Calculations on Sr4Ca3Ag2 (C2/m) with r²SCAN yield a DOS at EF of 0.56 per eV per atom and a γ_band of 11.88 mJ/(mol K²).
With GGA-PBEsol, we obtain for NiPt3 (P4/mmm, #123) a Fermi-level DOS of minority-spin electrons of 0.77 per eV per atom.
With r²SCAN+U+rVV10, we obtain for Cu2AuF8 (P-1, #2) a DOS at EF of 0.65 per eV per atom and a γ_band of 16.8 mJ/(mol K²).
Calculations on SrCaAg (I4mm) with r²SCAN yield a DOS at EF of 0.67 per eV per atom and a γ_band of 4.77 mJ/(mol K²).
With r²SCAN, we obtain for Sr6ZnAl (I4/mmm, #139) a DOS at EF of 0.54 per eV per atom and a γ_band of 10.24 mJ/(mol K²).
Calculations on Cu2MnTi3(PO4)6 (P1) with r²SCAN+U yield a DOS at EF of 0.22 per eV per atom and a γ_band of 18.4 mJ/(mol K²).
With r²SCAN+rVV10, we obtain for BaSrAu (C2/m, #12) a DOS at EF of 0.54 per eV per atom and a γ_band of 3.84 mJ/(mol K²).
With r²SCAN, we obtain for Y3CTe (Cmcm, #63) a DOS at EF of 0.46 per eV per atom and a γ_band of 5.40 mJ/(mol K²).
Calculations on BiFeO (P2/c, #13) with r²SCAN+rVV10 yield a DOS at EF of 0.27 per eV per atom and a γ_band of 1.92 mJ/(mol K²).
Calculations on Sr3GaSb (C2/m, #12) with r²SCAN+rVV10 yield a DOS at EF of 0.23 per eV per atom and a γ_band of 2.70 mJ/(mol K²).
With r²SCAN+rVV10, we obtain for Sr2RhN (P4/mmm, #123) a DOS at EF of 0.46 per eV per atom and a γ_band of 4.32 mJ/(mol K²).
Calculations on Ba3AlGe2 (Pnma, #62) with r²SCAN yield a DOS at EF of 0.23 per eV per atom and a γ_band of 3.30 mJ/(mol K²).